DFT results

With DD-r²SCAN, we obtain for Rh incorporated on the Si sublattice in 4H-silicon carbide (space group #186) (in its lowest form at each charge) (remark: not checked against measurements) a lowest principal value of the elastic dipole tensor for q = +1, EF = E_VBM (positive = expansive) of 3.6 eV, a second-largest principal value of the elastic dipole tensor Pij at q = +1 with the Fermi level at the valence band edge (positive sign for expansion) of 7.5 eV and a P_max(q = +1, EF = E_VBM), largest eigenvalue of the elastic dipole tensor (positive = expansion) of 7.5 eV. Calculations on a defect pair of N incorporated on the O sublattice and Ti incorporated on the Hf sublattice in polar orthorhombic hafnium oxide (space group #29) (in its lowest form at each charge) with DD-r²SCAN (remark: not checked against measurements) yield a lowest principal value of the elastic dipole tensor for q = +1, EF = E_VBM (positive = expansive) of -6.5 eV, a second-largest principal value of the elastic dipole tensor Pij at q = +1 with the Fermi level at the valence band edge (positive sign for expansion) of -1.7 eV and a P_max(q = +1, EF = E_VBM), largest eigenvalue of the elastic dipole tensor (positive = expansion) of 2.6 eV.